Simulation summary

[GGA-PBEsol] TaRu3O8 [R-3] (remark: without LO-TO splitting): top optical phonon = 705 cm-1
[PET-OMat-S (machine-learned potential)] La2Pd [Pnma] (remark: without LO-TO splitting): top optical phonon = 113 cm-1
[GGA-PBEsol] Sr2Ag2MgO2Se2 [I4/mmm] (remark: without LO-TO splitting): top optical phonon = 511 cm-1
[SevenNet-l3i5 (machine-learned potential)] MnCo4Ge6 [I-42m] (remark: without LO-TO splitting): top optical phonon = 337 cm-1
[r²SCAN] BaFeRhO6 [P312] (remark: doubtful; without LO-TO splitting): top optical phonon = 670 cm-1
[PET-MAD-S 1.6+D3(BJ) (machine-learned potential)] W4Te3Se5 [Cm] (remark: without LO-TO splitting): top optical phonon = 293 cm-1
[rev-vdW-DF2] Li2SnBr6 [P-31m] (remark: without LO-TO splitting): top optical phonon = 281 cm-1
[r²SCAN] Pt2Al3 [P-3m1], +2.4% axial strain along [0001] at fixed cross-section (remark: without LO-TO splitting): top optical phonon = 330 cm-1
[MACE-MPA-0 (machine-learned potential)] MoTlO4 [Cmmm] (remark: without LO-TO splitting): top optical phonon = 721 cm-1
[CHGNet 0.3.0 (machine-learned potential)] GeSi5 [P-3m1], +1% strain applied along the [0001] axis (remark: without LO-TO splitting): top optical phonon = 398 cm-1
[PET-MAD-S 1.6 (machine-learned potential)] Cu2HgSnSe4 [I-4] (remark: without LO-TO splitting): top optical phonon = 205 cm-1
[GGA-PBEsol] Ag2HgSnSTe3 [Cc] (remark: without LO-TO splitting): top optical phonon = 282 cm-1
[SevenNet-l3i5 (machine-learned potential)] CuGaSi2O6 [R3] (remark: without LO-TO splitting): top optical phonon = 758 cm-1
[PET-OMat-S+D3(BJ) (machine-learned potential)] Hg3Zn3S4Se2 [P3m1] (remark: without LO-TO splitting): top optical phonon = 324 cm-1
[MACE-MPA-0 (machine-learned potential)] La3NiO [Pm-3m] (remark: without LO-TO splitting): top optical phonon = 236 cm-1
[PET-OMAD-S (machine-learned potential)] WZn7 [Fm-3m] (remark: without LO-TO splitting): top optical phonon = 239 cm-1
[r²SCAN] Mn5In2Al [I4/mmm] (remark: doubtful: it relaxed to a cell whose proportions differ from the given one's by over 8%; without LO-TO splitting): top optical phonon = 258 cm-1
[WC] manganese fluorotitanate [Fm-3m] (remark: without LO-TO splitting): top optical phonon = 622 cm-1
[DFT-LDA] Zr2Mn [I4/mmm] (remark: without LO-TO splitting): top optical phonon = 218 cm-1
[PET-OMat-S (machine-learned potential)] Cs2LiNF6 [Fm-3m], at 6 GPa (remark: without LO-TO splitting): top optical phonon = 448 cm-1
[MACE-MPA-0 (machine-learned potential)] LuZrFeGe2 [C2/m] (remark: without LO-TO splitting): top optical phonon = 298 cm-1
[PET-OMat-S (machine-learned potential)] Co2Pd4Ni3 [C2/m] (remark: without LO-TO splitting): top optical phonon = 250 cm-1
[GGA-PBEsol] MnFeGe [Pmmn] (remark: without LO-TO splitting): top optical phonon = 309 cm-1
[MACE-MPA-0 (machine-learned potential)] Na3RhO4 [I4/mmm] (remark: without LO-TO splitting): top optical phonon = 721 cm-1